Calculated properties

ordered Cd0.2Hg0.6Zn0.2Se [No. 44] by SOGGA11 -> hole effective mass (harmonic mean over directions) 0.189 mₑ, arithmetic mean of the Voigt and Reuss shear moduli 16.24 GPa, E_Hill 42.53 GPa, VRH Poisson's ratio 0.310, polycrystalline longitudinal elastic wave velocity v_l 3.043 km/s